Computed values

r²SCAN+D4 run on monoclinic SiSe2(1 0 0) surface (P21/c, no. 14) finished: ionization potential = 6.15 eV
r²SCAN+U run on tetragonal Ni2ThO4(1 0 1) surface (P4/nmm, no. 129) finished: ionization potential = 5.24 eV